formula & case & functional & remark & result \\
\hline
fcc Rh Σ3(111)[1-10] symmetrical tilt grain boundary with Ge solute & substituting for Rh 2.2 Å from the boundary plane, one solute atom per 0.75 nm² & r2SCAN & this method missed its lab check & segregation energy ΔE$_{seg}$ from a bulk Rh substitutional site (negative if bound) -0.06 eV \\
In-Ga-Zn oxide (amorphous, 5:1:6 metal atomic ratio) & O atom (bonded to 1 In and 3 Zn; 3.89 Å from the defect) at interstitial H (charge +1; as a hydroxyl; nearest metals Zn at 2.5 Å, Zn at 2.5 Å, Zn at 2.5 Å, Zn at 2.6 Å and Zn at 2.8 Å) & LAK on r2SCAN geometries & such values missed their lab check; a learned potential made the glass; includes a lasting rearrangement of the glass & ¹⁷O quadrupolar coupling constant C_Q -2.50 MHz \\
bare monoclinic HfO2(001) & Hf atom (bonded to 4 N, and to 2 O of the surface) of intact adsorbed Hf(NMe2)4, coverage 0.95 per nm² & r2SCAN ΔSCF on r2SCAN+rVV10 geometries & its lab check passed, but had no case like this; the surface is metastable, as it has a lower form; partly dissociated, with a bond stretched by over 18%; includes a rearrangement of the slab; less sure for a transition metal in a compound & Hf 4f7/2 relative binding energy (substrate line set to zero) -1.07 eV; Hf 4f7/2 core-level shift excluding final-state screening, relative to the same line of the substrate -1.01 eV; final-state (screening) contribution to the Hf 4f7/2 binding energy shift from the substrate line -0.06 eV \\
c-Si & Ga$_{Si}$-Al$_{Si}$, net spin 0 μB at charge 0 and 1 μB at charge -1 & DD-r2SCAN + one-dimensional multiphonon theory with HSE06 coupling & from an extrapolated curve; other routes probably dominate; such values missed their lab check badly, and real capture can be far faster & hole-capture cross section of the -1 charge state at 300 K, direct multiphonon process 7.3e-15 cm² \\